Simulation summary

formula	space group	method	result
Be<sub>3</sub>ZnTe<sub>3</sub>S	R3m	optPBE-vdW	G<sub>VRH</sub> 36.57 GPa; VRH Young's modulus 90.59 GPa; mixing energy relative to Be<sub>3</sub>ZnTe<sub>4</sub> and Be<sub>3</sub>ZnS<sub>4</sub> in the P-43m structure 61.27 meV per atom; ν (Hill average) 0.239; aggregate compressional wave velocity V<sub>P</sub> 4.756 km/s; polycrystalline transverse sound velocity 2.787 km/s
ordered AgAlSe<sub>1.5</sub>S<sub>0.5</sub>	C2	r2SCAN	G<sub>VRH</sub> 18.16 GPa; VRH Young's modulus 49.22 GPa; mixing energy relative to AgAlS<sub>2</sub> and AgAlSe<sub>2</sub> in the I-42d structure 2.858 meV per atom; ν (Hill average) 0.356; aggregate compressional wave velocity V<sub>P</sub> 4.137 km/s; polycrystalline transverse sound velocity 1.958 km/s
Ta<sub>2</sub>PdAl<sub>3</sub>	P6<sub>3</sub>/mmc	PET-OMAD-S (machine-learned potential)	G<sub>VRH</sub> 98.97 GPa; VRH Young's modulus 247.8 GPa; elastic tensor component C<sub>11</sub> 294.1 GPa; elastic tensor component C<sub>12</sub> 85.97 GPa; elastic tensor component C<sub>13</sub> 104.6 GPa; elastic tensor component C<sub>33</sub> 321.6 GPa
ordered Zn<sub>0.1</sub>Cd<sub>0.3</sub>Hg<sub>0.6</sub>S<sub>0.2</sub>Te<sub>0.8</sub>	Cm	Stillinger-Weber (force field)	G<sub>VRH</sub> 18.29 GPa; VRH Young's modulus 48.56 GPa; frequency of the highest optical mode at Γ in the computed cell 389.6 1/cm; mixing energy relative to Cd<sub>2</sub>Hg<sub>3</sub>STe<sub>4</sub> and Zn<sub>2</sub>Hg<sub>3</sub>STe<sub>4</sub> in the R3m structure -10.42 meV per atom; ν (Hill average) 0.327; aggregate compressional wave velocity V<sub>P</sub> 3.155 km/s
Pb<sub>3</sub>TeSeBr<sub>2</sub>	P-1	PET-MAD-S 1.6 (machine-learned potential)	G<sub>VRH</sub> 8.26 GPa; VRH Young's modulus 20.66 GPa; frequency of the highest optical mode at Γ in the computed cell 135.1 1/cm; mixing energy relative to Pb<sub>3</sub>Te<sub>2</sub>Br<sub>2</sub> and Pb<sub>3</sub>Se<sub>2</sub>Br<sub>2</sub> in the C2/m structure 9.103 meV per atom; ν (Hill average) 0.251; aggregate compressional wave velocity V<sub>P</sub> 1.981 km/s
Mg<sub>2</sub>NH	Fd-3m	PET-MAD-S 1.6 (machine-learned potential)	G<sub>VRH</sub> 52.44 GPa; VRH Young's modulus 130.1 GPa; elastic tensor component C<sub>11</sub> 112.2 GPa; elastic tensor component C<sub>12</sub> 69.38 GPa; elastic tensor component C<sub>44</sub> 93.99 GPa; frequency of the highest optical mode at Γ in the computed cell 842.0 1/cm
Sr<sub>2</sub>In<sub>2</sub>O<sub>5</sub>	C2/m	SevenNet-0 (machine-learned potential)	G<sub>VRH</sub> 41.91 GPa; VRH Young's modulus 111.4 GPa; ν (Hill average) 0.329; aggregate compressional wave velocity V<sub>P</sub> 5.307 km/s; polycrystalline transverse sound velocity 2.679 km/s; Θ<sub>D</sub> (elastic) 360.0 K
ZrIBr	Cm	rVV10	G<sub>VRH</sub> 15.54 GPa; VRH Young's modulus 39.15 GPa; ν (Hill average) 0.259
In<sub>4</sub>AlBP<sub>4</sub>As<sub>2</sub>	P1	PET-OMat-S (machine-learned potential)	G<sub>VRH</sub> 36.33 GPa; VRH Young's modulus 92.05 GPa; frequency of the highest optical mode at Γ in the computed cell 583.2 1/cm; mixing energy relative to In<sub>2</sub>BP<sub>2</sub>As and In<sub>2</sub>AlP<sub>2</sub>As in the Cm structure 1.006 meV per atom; ν (Hill average) 0.267; Vickers hardness (empirical model) 5.485 GPa
Ba<sub>2</sub>SrCu<sub>3</sub>As<sub>3</sub>	R32	HSE06	G<sub>VRH</sub> 37.57 GPa; VRH Young's modulus 91.93 GPa; frequency of the highest optical mode at Γ in the computed cell 207.9 1/cm; mixing energy relative to SrCuAs and BaCuAs in the P-6m2 structure 8.131 meV per atom; ν (Hill average) 0.224; aggregate compressional wave velocity V<sub>P</sub> 4.241 km/s
Sc<sub>5</sub>Ru<sub>4</sub>Rh	P4/mmm	PET-MAD-S 1.6 (machine-learned potential)	G<sub>VRH</sub> 58.49 GPa; VRH Young's modulus 152.3 GPa; elastic tensor component C<sub>11</sub> 243.7 GPa; elastic tensor component C<sub>12</sub> 71.38 GPa; elastic tensor component C<sub>13</sub> 69.26 GPa; elastic tensor component C<sub>33</sub> 248.0 GPa
MgZnPbMnO<sub>6</sub>	R3	PET-OMat-S+D3(BJ) (machine-learned potential)	G<sub>VRH</sub> 68.65 GPa; VRH Young's modulus 179.5 GPa; elastic tensor component C<sub>11</sub> 264.9 GPa; elastic tensor component C<sub>12</sub> 126.5 GPa; elastic tensor component C<sub>13</sub> 102.0 GPa; elastic tensor component C<sub>33</sub> 218.0 GPa
CoAuCu<sub>4</sub>Sn<sub>6</sub>	P-3m1	MACE-MPA-0 (machine-learned potential)	G<sub>VRH</sub> 26.78 GPa; VRH Young's modulus 72.01 GPa; elastic tensor component C<sub>11</sub> 107.1 GPa; elastic tensor component C<sub>12</sub> 68.42 GPa; elastic tensor component C<sub>13</sub> 54.03 GPa; elastic tensor component C<sub>33</sub> 126.8 GPa
YBiV2O8	I-4m2	r2SCAN	G<sub>VRH</sub> 44.86 GPa; VRH Young's modulus 120.9 GPa; mixing energy relative to BiVO<sub>4</sub> and YVO<sub>4</sub> in the I41/amd structure 4.875 meV per atom; ν (Hill average) 0.348; aggregate compressional wave velocity V<sub>P</sub> 6.041 km/s; polycrystalline transverse sound velocity 2.917 km/s
CoCuAl<sub>3</sub>	R3m	EAM (force field)	G<sub>VRH</sub> 34.27 GPa; VRH Young's modulus 90.61 GPa; elastic tensor component C<sub>11</sub> 143.8 GPa; elastic tensor component C<sub>12</sub> 67.10 GPa; elastic tensor component C<sub>13</sub> 56.37 GPa; elastic tensor component C<sub>33</sub> 120.8 GPa
ordered InP<sub>0.6</sub>Sb<sub>0.4</sub>	C2	PBEsol	G<sub>VRH</sub> 26.48 GPa; VRH Young's modulus 68.44 GPa; ν (Hill average) 0.292; Vickers hardness (empirical model) 3.998 GPa; aggregate compressional wave velocity V<sub>P</sub> 4.137 km/s; polycrystalline transverse sound velocity 2.241 km/s
ZrGeO<sub>4</sub>	I4<sub>1</sub>/a	rigid-ion Morse (force field)	G<sub>VRH</sub> 116.5 GPa; VRH Young's modulus 302.1 GPa; elastic tensor component C<sub>11</sub> 499.4 GPa; elastic tensor component C<sub>12</sub> 189.7 GPa; elastic tensor component C<sub>13</sub> 125.7 GPa; elastic tensor component C<sub>33</sub> 379.2 GPa
Cs<sub>2</sub>MgBrCl<sub>3</sub>	Immm	revPBE0	G<sub>VRH</sub> 7.34 GPa; VRH Young's modulus 18.73 GPa; frequency of the highest optical mode at Γ in the computed cell 264.9 1/cm; mixing energy relative to Cs<sub>2</sub>MgCl<sub>4</sub> and Cs<sub>2</sub>MgBr<sub>4</sub> in the I4/mmm structure 13.99 meV per atom; ν (Hill average) 0.277; aggregate compressional wave velocity V<sub>P</sub> 2.728 km/s
ordered CsAuI<sub>0.75</sub>Br<sub>2.25</sub>	Amm2	PET-MAD-S 1.6 (machine-learned potential)	G<sub>VRH</sub> 5.31 GPa; VRH Young's modulus 14.24 GPa; frequency of the highest optical mode at Γ in the computed cell 237.0 1/cm; mixing energy relative to CsAuBr<sub>3</sub> and CsAuI<sub>3</sub> in the I4/mmm structure -1.627 meV per atom; ν (Hill average) 0.342; aggregate compressional wave velocity V<sub>P</sub> 2.006 km/s
Ba3RuPd4Au4	P2	PET-OMat-S (machine-learned potential)	G<sub>VRH</sub> 29.54 GPa; VRH Young's modulus 78.77 GPa; frequency of the highest optical mode at Γ in the computed cell 174.2 1/cm; ν (Hill average) 0.334; aggregate compressional wave velocity V<sub>P</sub> 3.304 km/s; polycrystalline transverse sound velocity 1.651 km/s
Y<sub>5</sub>TeSe<sub>5</sub>	C2/m	SevenNet-0 (machine-learned potential)	G<sub>VRH</sub> 28.52 GPa; VRH Young's modulus 74.52 GPa; ν (Hill average) 0.307; aggregate compressional wave velocity V<sub>P</sub> 4.351 km/s; polycrystalline transverse sound velocity 2.298 km/s; Θ<sub>D</sub> (elastic) 254.8 K
WPd<sub>2</sub>Au<sub>2</sub>	Cm	EAM (force field)	G<sub>VRH</sub> 33.94 GPa; VRH Young's modulus 95.10 GPa; frequency of the highest optical mode at Γ in the computed cell 158.7 1/cm; mixing energy relative to WPd<sub>4</sub> and WAu<sub>4</sub> in the I4/m structure -23.84 meV per atom; ν (Hill average) 0.401; aggregate compressional wave velocity V<sub>P</sub> 3.589 km/s
Sr<sub>4</sub>CaZn	P4/mmm	PET-MAD-S 1.6 (machine-learned potential)	G<sub>VRH</sub> 11.11 GPa; VRH Young's modulus 26.41 GPa; elastic tensor component C<sub>11</sub> 33.02 GPa; elastic tensor component C<sub>12</sub> -0.38 GPa; elastic tensor component C<sub>13</sub> 9.02 GPa; elastic tensor component C<sub>33</sub> 25.69 GPa
LaRuFeP<sub>2</sub>	I-4m2	MACE-MPA-0 (machine-learned potential)	G<sub>VRH</sub> 44.64 GPa; VRH Young's modulus 118.5 GPa; elastic tensor component C<sub>11</sub> 233.7 GPa; elastic tensor component C<sub>12</sub> 90.33 GPa; elastic tensor component C<sub>13</sub> 89.44 GPa; elastic tensor component C<sub>33</sub> 109.0 GPa